We ran rev-vdW-DF2 on the reaction Ta(N(CH3)2)2(NH2)* → Ta(N(CH3)2)2* + NH2* on N-terminated ε-TaN(10-11) (remark: this method puts whole depositions too far uphill) and found that its energy of reaction with all species adsorbed separately is -0.53 eV.
When the reaction O-[C4H12NSi]* + Hf(MeCp)2Me(OMe) → O-Hf(MeCp)2(OMe)* + [C4H12NSi]Me (Hf(MeCp)2Me(OMe) = methoxo(methyl)bis(methylcyclopentadienyl)hafnium) at a full inhibitor layer of bis(dimethylamino)dimethylsilane (bound by SiMe2(NMe2)2 + H* → SiC4H12N* + C2H7N; 1.7 per nm²), less one molecule per cell, on amorphous HfO2 with 6.7 OH per nm² (1.19 nm² cell) is calculated with r2SCAN+rVV10 (remark: an unconfirmed saddle; one patch of a glass that a learned potential made; other bonds change too), the r‡(Si–C) for the reacting atoms is 2.43 Å, the r‡(Hf–O) for the reacting atoms is 2.38 Å, the r‡(Si–O) for the reacting atoms is 1.70 Å and the r‡(Hf–C) for the reacting atoms is 2.48 Å.
We ran HSE06 on r2SCAN geometries on an O atom (bonded to 3 In and 1 Zn; 2.77 Å from the defect) at interstitial H (charge -1; as H on metal; nearest metals In at 1.8 Å, In at 2.0 Å, In at 2.9 Å, In at 2.9 Å and In at 3.0 Å) in non-crystalline In-Zn oxide of metal composition In:Zn = 1:1 (remark: such values missed their lab check; a learned potential made the glass; usually not the lowest form at this charge; the sign means little, as η is near 1) and found that its NQCC C_Q for ¹⁷O is 3.11 MHz.
We ran r2SCAN+rVV10 on NiCp2 adsorbed on bare TiN(100) (coverage 0.86 per nm², intact) (remark: this method missed its lab check; at best metastable, as a reacted form is lower in r2SCAN+rVV10) and found that its ΔE_ads (negative means binding) is -0.91 eV.